* ZnO (F-43m), +1.5% biaxial strain in the (001) plane: GW (G0W0 from PBE) calculated energy band gap 1.71 eV; vs experimental value: unstrained ZnO (zinc blende, F-43m): band gap 3.27 eV